DFT results

compound  symmetry  case  functional  tensile surface stress averaged over directions [N/m]
TaNb5C4  C2/m  (20-1) surface, ending in half a plane of Nb over 2 C  DFT (r2SCAN)  2.4